{"compound": "gaseous P(NEt2)2(OH)", "system": "name: bis(diethylamino)(hydroxy)phosphine", "method": "ωB97M-V//ωB97X-D3(BJ)", "remark": "not checked against measurements", "vertical IP [eV]": 7.34, "adiabatic IP [eV]": 7.04}
{"compound": "substitutional S on the Cu site at the coincidence-site interface of Al-terminated θ-CuAl2(001) and N-terminated WC-structured TaN(0001)", "system": "1.08 nm² of interface per solute atom, surface cell ratio 3:15, relative rotation 15°, residual TaN strain 0.1% / -3.7%", "method": "DFT-PBEsol", "remark": "the same calculation in r2SCAN missed its lab check; an idealized interface, with no sites tried inside the TaN; the conductor would break within itself first; the fracture surfaces are metastable", "ΔW_sep per solute atom (Rice-Wang), solute on the CuAl2 fracture surface, negative for embrittlement [eV]": -0.90}
{"compound": "rhombohedral BTO", "system": "zirconium incorporated on the titanium sublattice (Zr_Ti), each chemical potential set to the energy per atom of the pure element", "method": "rev-vdW-DF2 with HSE06 band edges", "remark": "not checked against measurements", "formation energy (EF = Eg/2) [eV]": -0.73, "most stable charge state with the Fermi level at midgap [e]": 0.00}
{"compound": "tetragonal zirconium silicate", "space_group": "I41/amd", "system": "hydrogen–hydrogen complex (H_i–H_i), charge +1, spin 1/2, about C1 symmetry, nucleus: O with 1 Si at 1.61 Å and 2 Zr at 2.16 to 2.21 Å, 2.16 Å from the atom with the most spin", "method": "r2SCAN on HSE06 geometries", "remark": "this charge is never the stable one; the sign means little, as η is near 1", "electric quadrupole interaction constant eQV_zz/h of O-17 [MHz]": -2.59}
{"compound": "alpha-cristobalite SiO2 (101) surface carrying 4.9 × 10¹⁴ single silanols/cm²", "system": "band of the bend of CH bonded to two C (mixed with the C-C stretch of CH bonded to two C; O-C stretch of CH3 bonded to O; the 3rd highest in wavenumber of 8 such; one mode per cell) at the reacting site after the step O-H* + SiPh(OMe)3 → O-SiPh(OMe)2* + MeOH, cell area 1.6 nm²", "method": "DFT-PBEsol", "remark": "not checked against measurements; another conformer than in r2SCAN+rVV10; the product may have lower forms", "surface-normal component of the infrared intensity per cell [km/mol]": 7.3}
{"compound": "a-InGaO (In:Ga = 3:1)", "system": "O atom (bonded to 4 In; 3.65 Å from the defect) at an O vacancy (charge +2; the missing O was bonded to 4 In; nearest metals In at 2.1 Å, In at 2.2 Å, In at 2.4 Å, In at 2.6 Å and In at 3.5 Å)", "method": "DFT-r2SCAN", "remark": "such values missed their lab check; a learned potential made the glass; the structure isn't a minimum in HSE06; the sign means little, as η is near 1", "NQCC C_Q for ¹⁷O [MHz]": -1.86, "electric field gradient asymmetry parameter": 0.92}
{"compound": "cubic ZnS (F-43m) with In on 3.12% of the Zn sites (8.0×10²⁰ cm⁻³)", "system": "periodic array of neutral dopants, at the undoped r2SCAN lattice, no spin-orbit coupling", "method": "LAK on r2SCAN geometries", "remark": "not checked against measurements", "CB group velocity divided by that of the pristine host, corrected for supercell folding and taken at the level one electron per impurity atom would reach": 0.94, "conduction-band spectral weight after unfolding, at the energy one electron per impurity atom would reach [%]": 79, "proportion of conduction-band wavefunction weight on In sites at EF assuming one electron per dopant [%]": 2.5, "projection of the pristine host conduction band onto the atom the dopant replaces, at the Fermi energy assuming one electron per dopant [%]": 1.4}
{"compound": "*SiH2F2 → *SiH2F + *F on Mo5Si3(110) (Si-terminated)", "method": "harmonic transition-state theory on rev-vdW-DF2", "remark": "this method missed its lab check on barriers; it probably has a faster way to split", "log₁₀ of the forward rate constant kf (s⁻¹) at 200 °C": -1.7, "log₁₀ of the forward rate constant kf (s⁻¹) at 300 °C": 0.8, "log₁₀ of the forward rate constant kf (s⁻¹) at 400 °C": 2.6, "lg(k_rev/s⁻¹) at 300 °C, site-normalised, unit coverages": 0.7, "log₁₀ of the surface reaction probability per collision from the gas phase at 300 °C": -5.6}
{"compound": "a-InZnO (In:Zn = 5:1)", "system": "In atom (bonded to 5 O; to 4 O without the defect; 2.99 Å from the defect) at an O vacancy (charge +2; the missing O was bonded to 3 In; nearest metals In at 2.3 Å, In at 2.5 Å, In at 3.0 Å, In at 3.6 Å and In at 3.7 Å)", "method": "DFT-r2SCAN", "remark": "such values missed their lab check, which had only other elements; a learned potential made the glass; includes a lasting rearrangement of the glass", "¹¹⁵In NQCC (C_Q) [MHz]": -286, "electric field gradient asymmetry parameter": 0.45}
{"compound": "m-hafnia", "system": "fluorine–titanium complex (F_O–Ti_Hf), O site with Hf coordination number 3 and average bond distance 2.08 Å, supercell moment 0 μB for charge +1, 1 μB for charge 0, metastable atomic arrangement for charge 0", "method": "HISS", "remark": "such barriers missed their lab check, and real ones can be far lower", "height of the crossing point above the initial-state minimum in the configuration coordinate diagram, electron capture at q = +1 [eV]": 0.70, "Marcus electron-capture barrier, q = +1 [eV]": 0.73}
{"compound": "O vacancy near the interface of amorphous Al2O3 on the (001) surface of bixbyite In2O3", "system": "layer: amorphous Al2O3, distance from interface 2: 4.1 Å, bonded atoms: 3 Al", "method": "DFT-HSE06", "remark": "one site in one model", "M_tot (spin) for charge state 0 [μ_B]": 0.00, "shortest Al-Al distance across the vacancy in charge state 0 [Å]": 2.61}
{"compound": "RuAl (CsCl-type) Σ9[1-10](221) STGB with Ti on Al sites", "system": "3.75 solute atoms/nm²", "method": "DFT-r2SCAN", "remark": "the solute's site lies off the boundary plane", "nearest-neighbour Ti–Ru spacing (minimum) [Å]": 2.54, "nearest-neighbour Ti–Al spacing (minimum) [Å]": 2.93, "Ti solute Bader net charge [e]": 1.49, "expansion normal to the boundary relative to the clean boundary [Å]": 0.04}
{"compound": "hydroxylated monoclinic ZrO2(-111) surface (4.5 bridging OH/nm²)", "system": "surface Zr atom (bonded to 6 O; 1.8 Å below the adsorbate-free surface's top heavy atom) beside intact adsorbed Ta(NMe2)5, θ = 0.75 nm⁻²", "method": "r2SCAN+rVV10", "remark": "at best metastable, as a reacted form is lower; a bond of the surface opens", "smallest bonded Zr–O distance [Å]": 2.08, "largest bond length d(Zr–O) [Å]": 2.17}
{"compound": "cadmium telluride", "system": "palladium incorporated on the cadmium sublattice (Pd_Cd), total magnetization (μB): 2 for q = 0, 1 for q = -1", "method": "DFT-HSE06", "ΔQ (0/-1) [amu^½ Å]": 4.97, "maximum atomic displacement between charge states 0 and -1 [Å]": 0.15}
{"compound": "(100) LiF surface", "system": "ligand transfer F* + Htfac → tfac* + HF (tfac = trifluoroacetylacetonate), which hands tfac to a top Li atom (originally bonded to 5 F), 1.18 nm² surface cell", "method": "r2SCAN+rVV10", "remark": "this method missed its lab check on barriers; a higher saddle may lie on the way; a lower path may exist; the barrier may be largely the molecule's release from another site; the saddle may be that of another motion", "ΔE‡ relative to the adsorbed state [eV]": 1.96, "transition-state energy relative to the separated reactants [eV]": 1.21, "reverse barrier height referenced to the adsorbed products [eV]": 0.16}
{"compound": "Rh in place of one W atom 3.1 Å below the W(100) surface", "method": "rev-vdW-DF2", "signed vertical distance of Rh above the clean slab's top atoms [Å]": -3.07, "Δr(Rh) relative to the lattice site [Å]": 0.01, "distance between Rh and the closest W atom [Å]": 2.74, "atoms-in-molecules (AIM) charge of rhodium [e]": -0.75, "maximum relaxation distance of any host atom [Å]": 0.06}
{"compound": "aluminum nitride", "system": "molybdenum incorporated on the aluminum sublattice (Mo_Al), total magnetization (μB): 4 for q = -1, 5 for q = -2", "method": "HISS + one-dimensional multiphonon theory with HSE06 coupling", "remark": "such values missed their lab check badly, and real capture can be far faster", "electron capture cross section by direct multiphonon emission at room temperature for the defect in charge state -1 [cm²]": 2.5e-17}
{"compound": "gaseous Ru(EtCp)(CO)", "system": "name: carbonyl(ethylcyclopentadienyl)ruthenium", "method": "binary-encounter-Bethe (BEB) theory on G0W0 levels//ωB97X-D3(BJ)", "remark": "not checked against measurements", "Maxwellian electron-impact ionization rate coefficient at Te = 2 eV [m³/s]": 1.9e-15, "Maxwellian electron-impact ionization rate coefficient at Te = 3 eV [m³/s]": 1e-14, "Maxwellian electron-impact ionization rate coefficient at Te = 5 eV [m³/s]": 5.1e-14, "Maxwellian electron-impact ionization rate coefficient at Te = 10 eV [m³/s]": 2.2e-13}
{"compound": "amorphous Ru48Ta12N40", "system": "melt-quenched", "method": "DFT-PBEsol", "remark": "some light atoms bonded to each other; a learned potential made the glass", "typical Ta–Ta nearest-neighbor distance [Å]": 3.37, "typical interatomic distance from tantalum to the closest nitrogen [Å]": 2.00, "typical interatomic distance from tantalum to the closest ruthenium [Å]": 2.73, "typical N–N nearest-neighbor distance [Å]": 2.68, "typical interatomic distance from nitrogen to the closest ruthenium [Å]": 1.97, "typical Ru–Ru nearest-neighbor distance [Å]": 2.57}
{"compound": "methylated silica glass (SiCOH) with three Si atoms per methyl group (simulation cell Si30C10O55H30)", "system": "reaction Si-O + CH3OH → Si-OCH3 + H-O of one molecule with one Si-O bond, attack on the Si of an SiO4 unit at one 1.63 Å bond chosen for a low saddle point, leaving O shared by 2 Si with a bridging angle of 126°", "method": "r2SCAN on r2SCAN+rVV10 geometries", "remark": "barely checked against measurements; the glass is a bond-switching model; probably about 0.2 eV too low, to judge by coupled cluster on molecules", "energy of the activated complex relative to the free gas and the bare glass [eV]": 0.57, "activation energy relative to the molecule's lowest-energy state next to the bond [eV]": 0.90}
{"compound": "gaseous ScCl2(OSiMe3)⁺", "system": "doublet, cation of: dichloro(trimethylsiloxo)scandium", "method": "ωB97X-D3(BJ)", "zero-point energy [eV]": 3.153}
{"compound": "otherwise clean GaSb(110)", "system": "reaction H* + H* → H2(g) (recombinative desorption) at two bonded surface atoms (Ga-H and Sb-H), 1.58 nm² cell", "method": "r2SCAN+rVV10", "Bader net atomic charge on the reacting Sb atom, transition state [e]": -0.19, "Bader net atomic charge on the reacting Ga atom, transition state [e]": 0.51}
{"compound": "WSe2", "system": "recoiling Se atom, 2H polytype, bonded to 3 W, 150-atom cell at 0 K, at r2SCAN+rVV10's lattice, kicked along [-0.18 -0.82 1 0.12], 50° from pointing at a bonded neighbour, on a line that passes 0.8 Å from the W atom 4.1 Å ahead, one trajectory after a recoil of 51.4 eV", "method": "DFT-r2SCAN", "remark": "not checked against measurements", "trajectory maximum of E_pot − E_pot(perfect crystal) [eV]": 38.80}
{"compound": "a-InZnO (In:Zn = 1:2)", "system": "O atom (neighbours Zn at 1.89 Å (which has 4 O), Zn at 1.96 Å (3 O), Zn at 1.99 Å (4 O), In at 2.44 Å (6 O); 3.7 Å from the defect) at an O vacancy holding one H (charge 0; as H on metal; the missing O was bonded to 1 In and 3 Zn; nearest metals Zn at 2.0 Å, Zn at 2.3 Å, Zn at 2.3 Å, In at 2.4 Å and Zn at 2.7 Å)", "method": "LAK on r2SCAN geometries", "remark": "a learned potential made the glass; it may ionize in a larger cell; this form is never the stable one in HSE06", "s-projected atomic spin population (PAW sphere) [electrons]": 0.008, "np↑ − np↓ within the atomic PAW sphere [electrons]": 0.076}